Calculated properties

## corundum (aluminium oxide), complex of Ca on the Al site and a vacancy on the O sublattice, charge +2, spin 1/2, about C1 symmetry, nucleus: Al with 6 O at 1.83 to 1.97 Å, 1.89 Å from the atom with the most spin
r2SCAN on HSE06 geometries results
²⁷Al quadrupolar coupling constant: -1.95 MHz
site spin magnetisation (Voronoi-cell integration): -0.007 electrons